α-cristobalite SiO2(101) with 4.9 single silanols per nm², etch step (*O)3Si(SH) + HF(g) + H2O(g) → (*O)2SiF(SH) + *OH + H2O(g) (HF breaking the Si-O back bond, with H2O as the proton's relay), 1.63 nm² cell; HSE06-D3(BJ)//r²SCAN+rVV10 with a CCSD(T) cluster correction (remark: r2SCAN+rVV10 missed its lab check on barriers); activation barrier (from the adsorbed state): 1.48 eV; transition-state energy (relative to the separated reactants): 0.29 eV; reverse barrier (from the adsorbed products): 0.23 eV
Si0.5Ge0.5(100)-(2×1), with one H on each dimer atom, etch step (*Ge)2(*SiH)GeH + HF(g) → (*Ge)(*SiH)GeHF + *GeH (HF breaking the Ge-Ge back bond), 1.22 nm² cell; HSE06-D3(BJ)//r²SCAN+rVV10 (remark: r2SCAN+rVV10 missed its lab check on barriers; one random arrangement of the alloy); activation barrier (from the adsorbed state): 1.85 eV; transition-state energy (relative to the separated reactants): 1.66 eV; reverse barrier: 1.17 eV; overall barrier (largest rise from any state to a later one): 1.85 eV